Calculated properties

formula  space group  case  functional  remark  result
amorphous phase of In-Ga-Zn-O with 1:4:1 cation stoichiometry  -  Ga atom (bonded to 4 O; 3.93 Å from the defect) at an O vacancy holding two H (charge 0; as two H on metals; the missing O was bonded to 3 Ga and 1 Zn; nearest metals Ga at 1.7 Å, Ga at 2.0 Å, Ga at 2.4 Å, Zn at 2.7 Å and Ga at 3.5 Å)  HSE06 on r2SCAN geometries  such values missed their lab check; a learned potential made the glass  quadrupole coupling C_Q of ⁷¹Ga -14.4 MHz
titanium(III) nitride (TiN)  #225  solute Hf atoms, rich limits from the elemental reference phases or the onset of spontaneous vacancy formation, neglecting secondary compound phases  RPBE on r2SCAN geometries  the same calculation in r2SCAN missed its lab check  equilibrium activation energy of diffusion by Ti vacancies, from its most stable site (Ti-rich) 6.00 eV; equilibrium activation energy of diffusion by Ti vacancies, from its most stable site (N-rich) 4.24 eV
bare Ge(100), with buckled dimers (p(2×2))  -  band of the Ge-Cl stretch of Cl bonded to Ge (one mode per cell) at the reacting site before the step MoO2Cl* → MoO2* + Cl* (earlier: MoO2Cl2 dissociates at its bond to Cl), 1.3 nm² cell  r2SCAN+rVV10  not checked against measurements  infrared intensity (per cell, field normal to the surface) 3.7 km/mol
Cu  Fm-3m  cleavage through a sheet of Sn on Cu sites in the (111) plane, 2.01 Sn per nm² or 1 per 9 primitive cells of the plane, neutral cell, cut between atomic planes 2.06 Å apart, with Sn on the relaxed surface after cleaving  DFT (r2SCAN)  -  work function (of the face with Sn) 4.72 eV
polar orthorhombic hafnium(IV) oxide  #29  Si_{Hf}–Zr_{Hf}, charge -1, C1 symmetry, local vibrational mode: the only one, mainly a stretch of O-Si  RPBE at r2SCAN's lattice  its lab check passed, but had no case like this; may lie within the host's longitudinal optical band  harmonic wavenumber 781 cm-1
hydroxylated α-cristobalite SiO2(101) (single silanols, 4.9 OH/nm²)  -  reaction Ta-O-H* + SiH3(NiPr2) → Ta-O-SiH3* + HNiPr2 (next cycle's ligand exchange; following O-H* + TaCl5 → O-TaCl4* + HCl and then O-TaCl4* + H2O → O-TaCl3(OH)* + HCl and then O-TaCl3(OH)* + H2O → O-TaCl2(OH)2* + HCl and then O-TaCl2(OH)2* + H2O → O-TaCl(OH)3* + HCl and then O-TaCl(OH)3* + H2O → O-Ta(OH)4* + HCl; the grafted Ta is bonded to one O and one OH of the surface), 1.63 nm² surface cell  rev-vdW-DF2//r2SCAN+rVV10  r2SCAN+rVV10 missed its lab check on barriers; a barrierless path may exist; a higher saddle may lie on the way; the saddle covers only a later part of the step  activation barrier (from the start of the path) 0.06 eV; transition-state energy (relative to the separated reactants) -0.98 eV; overall barrier (largest rise from any state to a later one, desorption included) 0.49 eV
fluorinated bixbyite Y2O3(111) at a bridging F coverage of 3.1 nm⁻²  -  C atom (in C3H9Si; bonded to 3 H and Si; C-Si 1.87 Å; one of 2 alike) of reacted SiMe3Cl (split into C3H9Si (on O) and Cl (on Y)), surface coverage 0.52 nm⁻²  HSE06 ΔSCF on r2SCAN+rVV10 geometries  not checked against measurements; other products may be lower  core-level C 1s binding-energy shift (relative to C bonded to 3 H and Si in gaseous SiMe3Cl) -0.73 eV
hafnium zirconate (HfZrO4)  #7  Al_{Hf}–Sc_{Hf}, polar orthorhombic phase, Hf and Zr in alternate (001) planes, charge -1, spin 1/2, about C1 symmetry, nucleus: O with 1 Sc at 2.04 Å, 1 Zr at 2.11 Å and 1 Hf at 2.16 Å, 2.81 Å from the atom with the most spin  r2SCAN on HSE06 geometries  this charge is never the stable one  quadrupole coupling eQVzz/h of ¹⁷O 1.35 MHz; net spin on the atom (in its Voronoi cell) 0.044 electrons
hydroxylated monoclinic ZrO2(-111), with 4.5 bridging OH per nm²  -  reaction O-H* + Ta(NMe2)5 → O-Ta(NMe2)4* + HNMe2 (first ligand exchange), 1.33 nm² cell  HSE06-D3(BJ)//r2SCAN+rVV10  -  calculated gap of the thin slab with its surface states (before the step) 5.54 eV; highest occupied level of the slab (before the step, relative to vacuum) -7.23 eV; lowest unoccupied level of the slab (before the step, relative to vacuum) -1.69 eV; calculated gap of the thin slab with its surface states (at the transition state) 3.33 eV; calculated gap of the thin slab with its surface states (after the step, with any gaseous product gone) 3.61 eV; highest occupied level of the slab (after the step, with any gaseous product gone, relative to vacuum) -5.03 eV
ZrSi2  Cmcm  Ga migration by the vacancy mechanism, on Si's site, paired with a vacancy of Si, axes c < a < b  DFT (r2SCAN)  -  Bader charge of Ga (in the lowest state) -0.28 e; magnetic moment of Ga (in the lowest state) 0 μB; relaxation volume (in the lowest state) -3.2 Å³; shortest Ga-Si distance (in the lowest state) 2.61 Å; shortest Ga-Zr distance (in the lowest state) 2.85 Å
sapphire (aluminum(III) oxide)  -  Ca_{Al}–Si_{Al}, charge +2, spin 1, about C1 symmetry, nucleus: Ca with 6 O at 2.07 to 2.35 Å, part of the defect, 4.13 Å from the atom with the most spin  hybrid DFT (HSE06)  the isotropic part lacks core polarization  isotropic ⁴³Ca hyperfine coupling a -12.4 MHz; axial ⁴³Ca hyperfine coupling b (A∥ = a + 2b) -1.65 MHz
anation of aqueous [Fe(H2O)6]²⁺ by I⁻ yielding [FeI(H2O)5]⁺ + H2O  -  -  PBE0-D3(BJ)/SMD//B3LYP-D4 with 12 explicit outer waters  the same calculation in ωB97M-V/SMD missed its lab check; the method's mean absolute error on like measurements is 3.3 log units  log10 of the binding constant at 25 °C -0.7
aqueous Zr-O scission with F⁻ as the etching species (Zr(OH)3-OZr(OH)3 cluster for ZrO2)  -  pathway with the entering group first bound to the metal, at 1 M etchant with 3 more explicit waters  ωB97M-V/SMD//B3LYP-D4  this method missed its lab check; includes the metal's uptake of water; the metal may hold too few waters; forms with a further bridge, which can be much lower, were left out  electronic energy of the reactant complex relative to the separated reactants -140.2 kJ/mol; electronic energy of the first transition state relative to the separated reactants (Zr-F forms) -125.1 kJ/mol; electronic energy of the second transition state relative to the separated reactants (Zr-O breaks) -137.8 kJ/mol
the reaction Al(CH3CH(CH2)CH3)3* → Al(CH3CH(CH2)CH3)2* + CH3CH(CH2)CH3* on Al/Sc-terminated Al3Sc(111) precovered with 3.4 N(CH3)2 per nm²  -  2.03 nm² cell  harmonic transition-state theory on RPBE//rev-vdW-DF2  the layer rearranges into a higher form than its reference, and a lower one may exist; the barrier may be far too high, as the top wasn't joined to the reactant; getting through the layer probably has a higher barrier; no saddle, as the path falls straight to the products; may be too fast, as any rise to the separated fragments isn't counted; the reactant is unbound in this method, so this means little  log10 of the forward rate constant in s⁻¹ (200 °C) -21.7; log10 of the forward rate constant in s⁻¹ (300 °C) -16.2; log10 of the forward rate constant in s⁻¹ (400 °C) -12.3
pair of In2S3 monolayers isostructural with α-In2Se3 and stacked fourfold side to fourfold side as AcBbA (lower) and BcCaB (upper)  -  under 8 GPa of vertical compressive stress, atomic planes lettered upward, capitals mark anions  r2SCAN+rVV10  not checked against measurements; a layer's own planes slip at some shifts, so it may keep its form only by symmetry  interlayer spacing between the facing atomic planes 2.393 Å; electrostatic potential step (vacuum above minus below) 59.2 mV; interlayer shear mode of rigid layers 33.3 cm-1; interlayer breathing mode of rigid layers 55.6 cm-1; mean electrostatic potential at the upper layer's atoms minus the lower's 65.1 mV; electron transfer from the lower layer to the upper -0.69 ×10¹² cm⁻²
tetragonal SrTiO3  I4/mcm  Cd on Ti's site, charge -1, spin 1/2, about C1 symmetry, nucleus: Cd with 6 O at 2.14 to 2.22 Å, part of the defect, 4.38 Å from the atom with the most spin  r2SCAN on HSE06 geometries  this charge is never the stable one; some of the distortion may be the host's own  net spin on the atom (in its Voronoi cell) 0.037 electrons
otherwise clean Si0.5Ge0.5(001)-(2×1) strained to the Si lattice constant (−2.0%)  -  reaction CH2* → CH* + H* (decomposition of an adsorbed fragment; the group's H moves to a surface Ge atom that is bonded to its site) bridging neighbouring atoms of two dimers in one row (Si and Si), surface cell area 2.36 nm²  HSE06-D3(BJ)//r2SCAN+rVV10  not checked against measurements; a state with two lone dangling bonds may have a lower, spin-polarized form; may include a dimer's change of tilt; one random arrangement of the alloy; other bonds change too; the path was followed in a higher electronic state  reaction energy 1.08 eV
CH2CHC(ads) on Ir(100)  -  -  rev-vdW-DF2  -  shortest bond from adsorbate C to surface Ir 1.97 Å; longest C-C bond length within the adsorbate 1.45 Å; longest C-H bond length within the adsorbate 1.10 Å
solid Au2(C10H17N2)2 (C10H17N2 has SMILES CC1(C)CC2CC(C)(C)[N-]C2=N1)  -  molecular crystal, space group Pbca, 4 formula units per primitive cell  rev-vdW-DF2  -  lowest optical phonon wavenumber at Γ 19 cm-1
wurtzite aluminium nitride  -  Ge_{Al}–V_{N}, spin state with total moment 0 μB for defect charge +2 and 1 μB for defect charge +1  DFT (r2SCAN)  such values missed their lab check  relaxation energy (charge +2, from the geometry of charge +1) 0.90 eV; Huang Rhys factor (charge +2, from the geometry of charge +1) 27; effective phonon energy (charge +2, along the +2/+1 configuration coordinate) 28 meV; relaxation energy (charge +1, from the geometry of charge +2) 1.01 eV; Huang Rhys factor (charge +1, from the geometry of charge +2) 26; effective phonon energy (charge +1, along the +2/+1 configuration coordinate) 34 meV
bare W(100) slab  -  one impact of a neutral 25 eV He atom, normally incident, aimed 1.45 Å from a top-layer W atom and 1.35 Å from one 1.5 Å deep, substrate temperature 0 K, depths relative to the highest substrate atom, negative above it  r2SCAN molecular dynamics  one trajectory, not a mean  depth of the projectile (at 0.4 fs) -3.17 Å; depth of the projectile (at 2.2 fs) -2.52 Å; depth of the projectile (at 4.1 fs) -1.87 Å; depth of the projectile (at 6 fs) -1.22 Å; depth of the projectile (at 8 fs) -0.57 Å; depth of the projectile (at 10 fs) 0.07 Å
CH3CH(CH3)OH(ads) → CH3CH(CH2)OH(ads) + H(ads) on Mo(110) at an O precoverage of 10.7 nm⁻²  -  1.12 nm² surface supercell  rev-vdW-DF2  this method missed its lab check on clean surfaces' barriers; the layer has a lower arrangement that the search missed; the barrier may be too high, as the path starts above the reactants' lowest state  activation barrier from the adsorbed reactant 1.42 eV; energy of the transition state less that on the clean surface, both relative to the gas 0.42 eV
clean (110) surface of In0.5Ga0.5As  -  C atom (in C2H6Ga; bonded to 3 H and Ga; one of 2 alike) of reacted GaMe3 (split into C2H6Ga (on As) and CH3 (on Ga)), surface coverage 0.69 nm⁻²  r2SCAN ΔSCF on r2SCAN+rVV10 geometries  its lab check passed, but had no case like this; the alloy is an ordered stand-in; other products may be lower  core-level C 1s binding energy (from the vacuum level of the adsorbate-free surface, calibrated to one measured line) 288.70 eV
SiH3SiHSiH3 adsorbed on silicon-terminated CoSi2(111) with a precoverage of 3.4 ethylcyclopentadienyl per nm²  -  1.49 nm² surface supercell  rev-vdW-DF2  an adsorbate has partly split; the layer has a lower arrangement that the search missed  net Bader charge on the adsorbate -0.03 e; work function change on adsorption 0.12 eV; highest harmonic wavenumber of the adsorbate 2160 cm-1
(CH3)3CNH2* → CH3C(CH2)(CH3)NH2* + H* on Rh(111) already carrying 7.9 × 10¹⁴ CO/cm²  -  1.01 nm² surface supercell  harmonic transition-state theory on RPBE//rev-vdW-DF2  may be too fast, as any rise to the separated fragments isn't counted; the reactant is unbound in this method, so this means little  log10 of the forward rate constant in s⁻¹ (200 °C) 3.7; log10 of the forward rate constant in s⁻¹ (300 °C) 5.3; log10 of the forward rate constant in s⁻¹ (400 °C) 6.3
reaction Ru(C2H5)Cp(CO)2* → Ru(cyclo[CCHCHCHCH])(C2H5)(CO)2* + H* on Ru(10-15) precovered with 8.9 O per nm²  -  1.69 nm² surface supercell  optB88-vdW//rev-vdW-DF2  the same calculation in rev-vdW-DF2 missed its lab check on clean surfaces' barriers; the layer rearranges into a higher form than its reference, and a lower one may exist; the layer has a lower arrangement that the search missed; the search may have missed a lower arrangement of the layer  activation barrier from the adsorbed reactant 0.85 eV
polar orthorhombic (Pca21) HfO2 with Ca on 3.12% of the cation sites and Ta on 6.25% of the cation sites  -  cell relaxed to zero stress, single Hf29Ta2CaO64 SQS, lowest-energy polarization inversion path found with no imposed uniformity, 32 f.u.  DFT (r2SCAN)  not checked against measurements  switching barrier 61.5 meV per formula unit
amorphous InGaZnO4 (cooled at 3 K/ps)  -  Ga atom (bonded to 4 O; 2.41 Å from the defect) at interstitial H (charge -1; as a hydroxyl; nearest metals Ga at 2.4 Å, Zn at 2.4 Å, In at 2.5 Å, In at 2.8 Å and Ga at 3.3 Å)  DFT (r2SCAN)  not checked against measurements; a learned potential made the glass; it may ionize in a larger cell; metals trap two of the electrons, and in HSE06 such forms are almost never as stable as charge +1; includes a lasting rearrangement of the glass; without the cell's charged background, about 0.2 eV higher per unit of positive charge; with the core hole its sign may differ  initial-state Ga 1s binding-energy shift (relative to its element's mean in the defect-free film) -0.07 eV; initial-state Ga 1s binding-energy shift (relative to the same atom without the defect) 0.08 eV
a parallel bilayer of MoS2 sliding from AbA BcB to AbA CaC stacking  -  at -1% biaxial strain, sites lettered from the bottom, anions in capitals  optB86b-vdW  not checked against measurements; this method probably binds layers somewhat too strongly  interlayer binding energy 25.15 meV/Å²; sliding barrier 14.78 meV per unit cell; sliding barrier per area 1.743 meV/Å²
rhodium aluminide (RhAl)  #221  La diffusing by the vacancy mechanism, occupying the Rh lattice site, associated with a missing Rh atom  DFT (r2SCAN)  -  Bader charge of La (at the transition state) 1.11 e; magnetic moment of La (at the transition state) 0 μB; relaxation volume (at the transition state) 24.3 Å³; shortest La-Rh distance (at the transition state) 2.34 Å; shortest La-Al distance (at the transition state) 2.96 Å
zirconium(IV) silicate (ZrSiO4)  #141  V_{O}–H_{i}, charge 0, spin 1/2, about Cs symmetry, nucleus: O with 1 Si at 1.62 Å and 2 Zr at 2.12 to 2.25 Å, 4.42 Å from the atom with the most spin, mean of 2 alike  hybrid DFT (HSE06)  this charge is never the stable one  principal ¹⁷O hyperfine value (smallest in size) -13.9 MHz; principal ¹⁷O hyperfine value (middle in size) -14.1 MHz; principal ¹⁷O hyperfine value (largest in size) -19.2 MHz; core-polarization part of the isotropic ¹⁷O hyperfine coupling 0.95 MHz
amorphous phase of In-Ga-Zn-O with 2:3:1 cation stoichiometry  -  O atom (bonded to 2 Ga and 1 Zn; to 1 In, 2 Ga and 1 Zn without the defect; 2.80 Å from the defect) at interstitial H (charge +1; as a hydroxyl; nearest metals Ga at 2.5 Å, Ga at 2.6 Å, Ga at 2.6 Å, Zn at 2.7 Å and In at 2.8 Å)  HSE06 on r2SCAN geometries  such values missed their lab check; a learned potential made the glass; the sign means little, as η is near 1  quadrupole coupling C_Q of ¹⁷O -3.82 MHz